DFT results

## α-AlF3(01-12) at its sixfold site, reaction Al* + 3 F* + 2 HCl(g) → Al vacancy + AlFCl2(g) + 2 HF(g) at a top Al atom (originally bonded to 6 F), 1.92 nm² cell
HSE06-D3(BJ)//r2SCAN+rVV10 results
remark: r2SCAN+rVV10 missed its lab check on which materials etch
overall reaction energy, normalised to the number of atoms removed: 5.61 eV